Simulation summary

r²SCAN predicts that the (1 0 0) Ta2NbWRu2 surface (Cmmm) (6.7 Å thick film) has a work function of 4.66 eV.
BEEF-vdW predicts that a (101) slab of PtTe (with a thickness of about 14 Å) has a work function of 4.95 eV.